Within DFT-r2SCAN, the (10-10) surface of CoMoAs2 (space group P63/mmc) (11.8 Å film) is found to have a surface energy of 1.7 J/m².
Within DFT-HSE06, the (110) surface of Fe2Ni3Cu (space group P4/mmm) (10.5 Å film) (remark: doubtful: it includes the strain energy of another functional's geometry) is found to have a surface energy of 1.7 J/m².
a (100)-oriented orthorhombic Ir5Pt surface (space group Cmmm, orthorhombic) (film 5.8 angstroms in thickness) was studied in DFT-PBEsol, where its surface energy equals 3.1 J/m².
Within DFT-PBEsol, a (001)-oriented monoclinic RuZnO4 surface (space group P2/c, monoclinic) (film 5.0 angstroms in thickness) is found to have a surface energy of 0.9 J/m².
Within MACE-MPA-0 (machine-learned potential), a (110)-oriented orthorhombic NaO surface (space group Cmce, orthorhombic) (film 10.7 angstroms in thickness) is found to have a surface energy of 0.5 J/m².
a (110)-oriented monoclinic MnGa2O4 surface (space group C2/m, monoclinic) (film 11.5 angstroms in thickness) was studied in DFT-r2SCAN (remark: not the ground state), where its surface energy equals 1.1 J/m².
a (11-20)-oriented rhombohedral InAl2B2As5 surface (space group R3m, rhombohedral) (film 7.6 angstroms in thickness) was studied in DFT-PBEsol, where its surface energy equals 0.5 J/m².
a (101)-oriented tetragonal Tl2PtCl4Br2 surface (space group I4/mmm, tetragonal) (film 17.1 angstroms in thickness) was studied in DFT-PBEsol, where its surface energy equals 0.1 J/m².
a (100)-oriented tetragonal SrMgZnGa2 surface (space group I-4m2, tetragonal) (film 4.4 angstroms in thickness) was studied in vdW-DF3-opt1 (remark: doubtful: it includes the strain energy of another functional's geometry), where its surface energy equals 0.9 J/m².
Within DFT-PBEsol, a (100)-oriented tetragonal Ce2Pd2Pb surface (space group P4/mbm, tetragonal) (film 3.9 angstroms in thickness) is found to have a surface energy of 1.4 J/m².
Within DFT-HSE06, the (110) surface of Nb4CrN5 (space group I4/m) (9.7 Å film) (remark: doubtful: it includes the strain energy of another functional's geometry) is found to have a surface energy of 2.1 J/m².
Within DFT-r2SCAN, the (10-10) surface of Sc2Pd4ZnIn (space group R-3m) (3.9 Å film) is found to have a surface energy of 1.4 J/m².
The (100) surface of Ag2HgSI2 (space group Cmc21) (6.8 Å film) was studied in r2SCAN+rVV10, where its surface energy equals 0.3 J/m².
Within optB88-vdW, the (110) surface of Cu2HgSnS4 (space group Pmn21) (10.1 Å film) is found to have a surface energy of 0.4 J/m².
The (010) surface of Sr2Ga2Ge (space group C2/m) (6.3 Å film) was studied in DFT-PBEsol, where its surface energy equals 0.8 J/m².
Within DFT-PBEsol, a (010)-oriented monoclinic Ba2ZnNAs surface (space group P21/m, monoclinic) (film 8.3 angstroms in thickness) is found to have a surface energy of 0.8 J/m².